First-principles data

Formula  Symmetry  Functional  Magnetic moment per atom [μB/atom]
BeB7  Cm  r2SCAN  0.00